Computed values

the sublimation Al2(dmae)2(Me)4(s) → Al2(dmae)2(Me)4(g) (molecular crystal, space group Pccn, 4 formula units per primitive cell, hypothetical packing copied from the In analogue) was studied in rev-vdW-DF2 (remark: this method missed its lab check on differences between like compounds), where its ZPE correction to the sublimation energy equals -3.9 kJ/mol. Within rev-vdW-DF2, Al(CH3)2Cp adsorbed on Al-terminated γ-TiAl(110) (remark: this method missed its lab check; some starts fell apart, so it may be short-lived) is found to have a formation energy (against Al(CH3)2Cp(g)) of -1.13 eV and a formation energy w.r.t. Al(s) + CH4(g) + H2(g) of 5.91 eV. Within rev-vdW-DF2//r²SCAN+rVV10, the reaction OH(surface) + 1/2 Cl2(g) → Cl(surface) + 1/2 O2(g) + 1/2 H2(g) on amorphous HfO2 with 0.8 Cl per nm² put in place of OH, relative to a starting surface with 6.7 OH per nm² (1.20 nm^2 surface supercell) (remark: not checked against measurements; one patch of a glass that a learned potential made) is found to have a ΔE_r averaged over coverage from 0 to this value of 0.92 eV. Within CCSD(T)//PBE0-D3(BJ), the gas-phase reaction Rh(hfac)(C2H4)2 + H2 → RhH(C2H4)2 + Hhfac (hfac: hexafluoroacetylacetonato) (remark: not checked against measurements) is found to have a ΔH(298 K) of reaction of 160.3 kJ/mol.